Simulation summary

DFT-r2SCAN run on In1 P1 (F-43m), ordered Ga-for-In substitution (1 per 8 In sites), charge-neutral In7GaP8 cell with F-43m symmetry, under [111] uniaxial tensile stress, remaining stresses zero finished: true axial stress σ_t under 13.8% tensile strain = 11.9 GPa, true axial stress σ_t under 15% tensile strain = 11.7 GPa, true axial stress σ_t under 17.5% tensile strain = 11.4 GPa
r2SCAN+rVV10 run on a 6-atom Sb cluster on α-cristobalite SiO2(101) with 2.4 OSiMe3 and 2.4 OH per nm², lowest form found, unreacted with the surface (remark: this method missed its lab check; may include a change of the surface itself) finished: cluster binding energy per atom with respect to atoms in vacuum (> 0 if bound) = 2.32 eV, dissociation energy into adsorbed 4-atom and 2-atom clusters = 1.28 eV, dissociation energy into adsorbed 3-atom and 3-atom clusters = 2.60 eV
HSE06 on r2SCAN geometries run on amorphous Ga-Zn oxide (Ga:Zn = 5:1), O atom (bonded to 3 Ga; 2.89 Å from the defect) at interstitial H (charge -1; as H on metal; nearest metals Ga at 1.6 Å, Ga at 2.1 Å, Ga at 2.5 Å, Ga at 3.0 Å and Ga at 3.7 Å) (remark: such values missed their lab check; a learned potential made the glass; usually not the lowest form at this charge; includes a lasting rearrangement of the glass) finished: oxygen-17 quadrupolar coupling C_Q = 4.33 MHz
r2SCAN+rVV10 run on Si(110), with one H on each top Si atom, etch step (*Si)(*SiH)2Si• + SF6(g) → (*Si)(*SiH)2SiF + SF5(g) (the dangling bond taking F from SF6), 1.25 nm² cell (remark: its k-points omit Γ, so the gap may be too wide) finished: calculated E_g of the thin slab before reaction, surface states included = 1.21 eV, calculated gap between the highest occupied and lowest unoccupied levels of the thin slab at the TS, including surface states = 0.90 eV, calculated gap between the highest occupied and lowest unoccupied levels of the thin slab, surface states included, after the step and loss of any gaseous product = 2.08 eV
HSE06 on r2SCAN+rVV10 geometries run on polar orthorhombic (Pca21) ZrO2 with Sn on 6.25% of the cation sites, (111) film at +2% biaxial strain, one quasi-random Zr30Sn2O64 cell, uniform polarization reversal through the tetragonal structure finished: calculated VBM–CBM gap (at the transition state) = 5.42 eV
ωB97X-D3(BJ) run on the product complex of the gas-phase ligand exchange Ti(N(CH3)2)2Cl2 + Zn(C2H5)2 → Ti(N(CH3)2)2(C2H5)Cl + Zn(C2H5)Cl, singlet finished: distance between the Zn and Cl atoms that become bonded in the reaction = 2.37 angstrom, Mayer bond order of the new Zn–Cl bond made by the reaction = 0.53
DFT-r2SCAN run on cubic Y2O3 (Ia-3), Si-on-Y substitution (SiY), Y site surrounded by 6 O atoms averaging 2.28 Å away, m_tot(q = +2) = 1 μB, m_tot(q = +1) = 0 μB (remark: such values missed their lab check) finished: ħΩ (charge +2, +2/+1 configuration coordinate) = 28 meV, structural relaxation energy of the q = +1 state from the atomic positions of the q = +2 state = 1.08 eV, dimensionless Huang–Rhys coupling constant S for the defect relaxing in charge state +1 from its charge +2 geometry = 27, ħΩ (charge +1, +2/+1 configuration coordinate) = 35 meV, emission linewidth at 0 K for electron capture by the +2 charge state = 0.54 eV
r2SCAN+rVV10 run on one hafnium atom on an unsupported 1T-phase TiS2 monolayer with one sulfur vacancy on the upper side, adatom binding site reached from the lower side (remark: the atom pulls one of the sheet's from its place) finished: Bader partial charge of hafnium = 1.70 e, local magnetic moment on the Hf atom from Hirshfeld partitioning = 0.64 μ_B, total magnetisation = 0.08 μ_B, shortest hafnium–sulfur distance = 2.31 angstrom, shortest hafnium–titanium distance = 3.35 angstrom
r2SCAN on HSE06 geometries run on baddeleyite-type HfO2, F–Nb complex (FO–NbHf), charge -1, spin 1/2, on the O site with 3 Hf at a mean 2.08 Å, about C1 symmetry, nucleus: Hf with 6 O at 2.04 to 2.20 Å and 1 F at 2.22 Å, 3.58 Å from the atom with the most spin (remark: hardly checked against measurements for such a metal; this charge is never the stable one; the isotropic part lacks core polarization) finished: A_iso(¹⁷⁷Hf) = 6.79 MHz, axial part (A∥ − A_iso)/2 of the ¹⁷⁷Hf hyperfine tensor = 0.23 MHz
r2SCAN+rVV10 run on initially bare Co(0001), after adsorbing 6.3 H per nm², 0.63 nm² cell finished: mean QTAIM (Bader) atomic charge in the starting surface, surface Co subsequently bonded to 1 added H = -0.02 e, ⟨q_Bader⟩ after modification, surface Co coordinated by 1 added H = 0.08 e, mean interatomic distance, prior to modification, along the Co–Co back bonds that stay intact, for surface Co binding 1 added H = 2.442 angstrom, d_bb(Co–Co), mean over intact back bonds, after modification, surface Co bonded to 1 added H = 2.447 angstrom
r2SCAN ΔSCF on r2SCAN+rVV10 geometries run on amorphous Al2O3 with 7.2 OH per nm², C atom (bonded to 2 H, N and C; one of 6 alike) of intact adsorbed Ta(NtBu)(NEt2)3, coverage 0.45 per nm² (remark: not checked against measurements; one small patch, and a learned potential made the glass; the surface is metastable, as it has a lower form; at best metastable, as a reacted form is lower) finished: core-level C 1s binding-energy shift (relative to C bonded to 2 H, N and C in gaseous Ta(NtBu)(NEt2)3, a mean over 6 such atoms) = -0.83 eV, initial-state part of the C 1s shift (relative to C bonded to 2 H, N and C in gaseous Ta(NtBu)(NEt2)3, a mean over 6 such atoms) = -0.16 eV, final-state (screening) part of the C 1s shift (relative to C bonded to 2 H, N and C in gaseous Ta(NtBu)(NEt2)3, a mean over 6 such atoms) = -0.67 eV
PBEsol (partly with r2SCAN force constants) + T-matrix and Boltzmann transport run on corundum-type Ga2O3, C-on-O substitution (CO), charge state -1, 1 unpaired electron, free-carrier scattering neglected, defect concentration 1×10²⁰ cm⁻³, directionally averaged (remark: the same calculation in r2SCAN missed its lab check on dopants that give free carriers; the defect's scattering is probably a little low; leaves out scattering by the defect's spin or reorientation; the change in the bonds probably reaches beyond the atoms calculated) finished: κ_lat at 300 K with the defect modeled as a pure force-constant perturbation = 14.4 W m-1 K-1
r2SCAN molecular dynamics run on W(110) with 0.5 ML O in threefold hollows, (2×1), recoil ejection of WO from the surface, outward-normal kick to the whole WO group incl. shared ligands, 10 W-W and 2 O-W bonds to the surface, W 1.20 Å below the highest atom, 1.13 nm² cell, 0 K, single trajectory at 10.74 eV recoil, departing fragment = kicked atoms plus ligands still attached, minus any that broke away finished: out-of-plane kinetic energy of the departing fragment at 16.56 fs = 9.03 eV, out-of-plane kinetic energy of the departing fragment at 34.41 fs = 6.76 eV, out-of-plane kinetic energy of the departing fragment at 58.41 fs = 4.31 eV, out-of-plane kinetic energy of the departing fragment at 82.41 fs = 3.46 eV, out-of-plane kinetic energy of the departing fragment at 112.41 fs = 2.28 eV, out-of-plane kinetic energy of the departing fragment at 151.41 fs = 1.43 eV
rev-vdW-DF2 run on solid Ce(dmap)4, crystallizing as discrete molecules in P6122, with Z = 6 for the primitive cell (remark: this method missed its lab check on differences between like compounds; this functional's sublimation energies depend on the pseudopotentials) finished: magnitude of the static lattice energy (vibrations neglected) = 132.5 kJ/mol, enthalpy of sublimation at 298 K, estimated as the static sublimation energy minus 2RT = 127.6 kJ/mol, negative of the intermolecular lattice energy = 134.9 kJ/mol, intramolecular energy change on going from the crystal conformation to the relaxed gas-phase conformation = -2.4 kJ/mol
r2SCAN ΔSCF run on Mg1 O1 (Fm-3m), B–vacancy complex (BMg–VMg), charge -1, atom: Mg with 6 O at 2.02 to 2.53 Å, 3.9 Å from the defect (remark: such values missed their lab check, which had only other elements; the frozen core may make Mg's shifts 10 to 20% too large) finished: Mg 2p core-level shift relative to the perfect crystal = 0.20 eV, initial-state component of the magnesium 2p XPS chemical shift, referenced to the defect-free host = 0.20 eV, final-state contribution to the Mg 2p core-level shift relative to the perfect crystal = 0.00 eV
DFT (LDA) run on (Na, Nb) co-substituted perovskite CaTiO3 (4 Na on Ca sites and 4 Nb on Ti sites per 8 formula units), single SQS realization, relaxed to zero stress then held at constant strain, P1 symmetry, a ≤ b ≤ c in the pseudocubic frame, monodomain state at 0 K (remark: the same calculation in r2SCAN+rVV10 missed its lab check; the perovskite cell's tilts and polarity may come from its cation order; the cell is polar, so this may be a frozen ferroelectric's response; r2SCAN+rVV10 overestimates undoped CaTiO3's permittivity) finished: lowest principal static dielectric constant = 91.3, principal static dielectric constant ε_2 (ε_1 ≤ ε_2 ≤ ε_3) = 149, static relative permittivity ε_r (maximum principal value) = 166
DFT-r2SCAN run on amorphous Ga-Zn oxide (Ga:Zn = 1:5), O atom (bonded to 4 Zn; 3.41 Å from the defect) at an O vacancy (charge 0; the missing O was bonded to 4 Zn; nearest metals Zn at 1.5 Å, Zn at 1.7 Å, Zn at 2.4 Å, Zn at 2.9 Å and Zn at 3.0 Å) (remark: such values missed their lab check; a learned potential made the glass; includes a lasting rearrangement of the glass) finished: oxygen-17 quadrupolar coupling C_Q = 2.28 MHz, η (EFG) = 0.56
DFT-r2SCAN run on MgZnO2 (Pmc21) with In on 3.12% of the Mg sites (6.6×10²⁰ cm⁻³), ordered alloy, periodic array of neutral dopants, at the undoped r2SCAN lattice, no spin-orbit coupling (remark: not checked against measurements) finished: energy shift of the top of the valence band on doping, with the cores of the host atoms lined up = -0.016 eV, retained spectral weight at the valence band maximum (VBM) = 97 %, proportion of the VBM wavefunction residing on In = 0.0 %, ΔE_C on doping (host-core aligned) = -0.179 eV, spectral weight retained by the conduction band edge = 94 %, In character at the bottom of the conduction band = 8.5 %
r2SCAN+rVV10 run on bare TiN(100), reaction InMe3 → InMe2* + Me* (dissociative adsorption), 1.16 nm² cell finished: zero-point vibrational energy (ZPVE) correction to the adsorption energy of the reactant before it reacts = 0.01 eV, difference in zero-point energy between the product and the separated reactants (product minus reactants) = -0.02 eV
harmonic transition-state theory on rev-vdW-DF2 run on Al(N(CH3)2)3* → Al(N(CH3)2)2* + N(CH3)2* step on RuAl(100), Al-terminated, with a preadsorbed F layer of 11.2 atoms nm⁻², surface cell area 1.61 nm² (remark: this method missed its lab check on clean surfaces' barriers; the barrier may be too high, as the path starts above the reactants' lowest state; the layer rearranges into a higher form than its reference, and a lower one may exist; the search may have missed a lower arrangement of the layer; any barrier to entering the layer is left out; may be too fast, as any rise to the separated fragments isn't counted) finished: log10(s_r) at 300 °C, with s_r the reactive sticking coefficient without blocking by the layer = 0.0
DD-PBE0 on HSE06 geometries run on 4H-SiC, Cl–Sc complex (ClC–ScSi), 4H polytype, charge +1, spin 1/2, on the quasi-cubic site of C and the quasi-cubic site of Si, about Cs symmetry, nucleus: Si with 3 C at 1.83 to 1.84 Å, 1 Cl at 2.53 Å and 2 Si at 2.60 to 2.61 Å, with the most spin (remark: the isotropic part lacks core polarization) finished: isotropic HFCC of ²⁹Si = -119 MHz, axial component b of the ²⁹Si hyperfine tensor (A∥ = a + 2b) = -50.4 MHz
r2SCAN+rVV10 run on Al2 As1 Sb1 (P-4m2), Na-on-Al substitution (NaAl), alloy with ordered site occupancies (remark: this charge state isn't settled) finished: nearest-neighbour distance d_NN of Na (neighbour: As), charge +1 = 2.66 angstrom, off-center displacement of Na (charge state +1) = 1.04 angstrom
RPBE//rev-vdW-DF2 run on reaction Cu(P(CH3)3)(Cp)* → Cu(Cp)* + P(CH3)3* on Al-terminated θ-CuAl2(001) precovered with 3.3 (Cp) per nm², surface cell area 1.83 nm² (remark: the barrier may be far too high, as the path may not begin at the reactant's lowest pose; the layer rearranges into a higher form than its reference, and a lower one may exist; the search may have missed a lower arrangement of the layer; the reactant is unbound in this method, so this means little) finished: reaction barrier measured from the adsorbed reactant = 2.25 eV
DFT-HSE06 run on rutile TiO2, Ru-on-Ti substitution (RuTi), net magnetization 2 μB (q = 0), 1 μB (q = -1) (remark: depends on the cell's size; such barriers missed their lab check, and real ones can be far lower) finished: classical electron trapping barrier from configuration-coordinate potential energy curves, defect charge 0 before capture = 0.12 eV, Marcus-theory energy barrier to electron capture, initial charge 0 = 0.10 eV
PBEsol on HSE06 geometries run on β-Si3N4, Bi-on-Si substitution (BiSi), charge 0, spin 1/2, about Cs symmetry, nucleus: Bi with 4 N at 2.09 to 2.11 Å, part of the defect, 2.11 Å from the atom with the most spin (remark: this charge is never the stable one) finished: net spin within the atom's Voronoi cell = 0.208 electrons
ωB97X-D3(BJ) run on gas-phase formation of SiHI2CH3 and InH(CH3)2 from SiH2I2 and In(CH3)3 via ligand exchange finished: ΔS_r(T = 298 K, P = 1 bar) = -8.0 J/(mol K), ZPE correction to ΔH_rxn = -0.6 kJ/mol
r2SCAN molecular dynamics run on initially adsorbate-free Al(111) slab with Br added at an areal density of 4.8 nm⁻², recoil ejection of AlBr from the surface, outward-normal kick to the whole AlBr group incl. shared ligands, 7 Al-Al and 1 Br-Al bonds to the surface, Al 3.38 Å below the highest atom, 0.83 nm² cell, 0 K, single trajectory at 3.276 eV recoil finished: maximum atomic displacement in the slab as the AlBr clears the surface = 0.30 angstrom
PBE0-D3(BJ)//ωB97X-D3(BJ) run on the gas-phase protolysis Rh(EtCp)(CO)2 + PH3 → Rh(PH2)(CO)2 + EtCpH, EtCpH: 1-ethylcyclopentadiene (remark: the same calculation in ωB97M-V missed its lab check on transition metals' reaction enthalpies) finished: enthalpy change from reactants to products at 298 K = 133.1 kJ/mol
harmonic transition-state theory on rev-vdW-DF2 run on dissociation of adsorbed HF into adsorbed F and H on Rh(100) (remark: this method missed its lab check on barriers) finished: log10(k_f/s⁻¹) at 200 °C = 8.9, log10(k_f/s⁻¹) at 300 °C = 9.3, log10(k_f/s⁻¹) at 400 °C = 9.6, lg(k_rev/s⁻¹) at 300 °C, site-normalised, unit coverages = 6.6, log10 of the fraction of gas-phase collisions with the surface that lead to reaction at 300 °C = -2.3
RPBE ΔSCF on r2SCAN+rVV10 geometries run on bare NiSi(010), in the setting Pnma, whose b is the shortest axis, C atom (bonded to H and 2 C, and to Si of the surface) of adsorbed MgCp2 (with a ligand detached from its metal), coverage 0.89 per nm² (remark: not checked against measurements; the thin slab distorts; the surface is metastable, as it has a lower form; partly dissociated, with a bond stretched by over 18%; at best metastable, as a reacted form is lower) finished: core-level C 1s binding-energy shift (relative to C bonded to H, 2 C and Mg in gaseous MgCp2, after adding the adsorbate-free surface's work function) = -0.99 eV
RPBE run on Ni_3/RuO2(110) (clean surface), lowest-lying isomer found, unreacted with the support (remark: the same calculation in r2SCAN+rVV10 missed its lab check; rests on an intact structure that is metastable against reacting with the surface; the slab's magnetism may be an artefact) finished: island binding energy per atom with respect to well-separated adatoms (> 0 if bound) = 0.40 eV, ΔE for detaching one adatom to infinite separation on the surface = 0.81 eV, ΔE per atom relative to bulk metal = 1.10 eV, cluster binding energy per atom with respect to atoms in vacuum (> 0 if bound) = 3.03 eV
optB88-vdW//rev-vdW-DF2 run on N2O* dissociation to N2* + O* on CO/Mo(110) with 10.7 CO species/nm², surface cell area 1.12 nm² (remark: the same calculation in rev-vdW-DF2 missed its lab check on clean surfaces' barriers; the layer rearranges into a higher form than its reference, and a lower one may exist; any barrier to entering the layer is left out) finished: energy of the activated complex relative to the reactant in the gas phase = -1.07 eV